Calculated properties

monoclinic Na$_2$MgSiO$_4$ (Pc) by r2SCAN meta-GGA -> calculated minimum direct band gap 4.66 eV
trigonal ScAg$_3$Hg$_2$O$_2$ (P$\bar{3}$m1) by r2SCAN meta-GGA -> magnetic moment 0.00 Bohr magnetons per atom
CsMnTe2 (I-4m2) by r2SCAN meta-GGA -> magnetic moment 1.00 Bohr magnetons per atom
trigonal Ga$_4$GeSiS$_4$ (P3m1) by r2SCAN+D4 -> volume 21.7 Å3/atom
tetragonal KBa$_4$Sb$_3$O (I4/mcm) by G₀W₀@r2SCAN (with r2SCAN's spin-orbit coupling added) -> calculated spin-orbit-corrected G0W0 minimum direct gap 2.05 eV, calculated G0W0+SOC direct–fundamental gap difference 0.06 eV
tetragonal Cs$_2$PdF$_4$ (P4/mmm) by HSE06 hybrid DFT -> calculated minimum direct band gap 4.08 eV
hexagonal PrPdSb (P6$_3$mc) by r2SCAN meta-GGA -> volume 24.7 Å3/atom
monoclinic Ag$_3$IBr$_3$Cl (C2/m) by r2SCAN+rVV10 -> crystallographic density D$_x$ 5.69 g cm⁻³, E$_{compound}$ − E$_{competing}$ phases 47 meV per atom, cohesive energy per atom 2.45 eV per atom
FeGe (C2/m) by r2SCAN meta-GGA -> r.m.s. velocity on the Fermi surface 4.96 10⁵ m/s, squared plasma energy (ħω_p)² of the majority spin channel less that of the minority channel 8.1 eV²
orthorhombic hafnium monosilicide (Cmcm) by r2SCAN meta-GGA -> crystallographic density D$_x$ 10.17 g cm⁻³, E$_{compound}$ − E$_{competing}$ phases -81 meV per atom, cohesive energy per atom 6.37 eV per atom, density of states at the Fermi level 0.22 per eV per atom [lab value: HfSi (Pnma): density 10.28 g/cm³ (X-ray)]
tetragonal Cs$_2$CaCl$_4$ (I4/mmm) by r2SCAN+rVV10 -> crystallographic density D$_x$ 3.05 g cm⁻³, E$_{compound}$ − E$_{competing}$ phases 7 meV per atom, cohesive energy per atom 3.87 eV per atom
Ti$_2$GeC MAX phase (P6$_3$/mmc) by DFT (PBEsol) -> ρ(300 K) 16.2 μΩ·cm [lab value: resistivity 30 μΩ cm (211 MAX phase, 300 K)]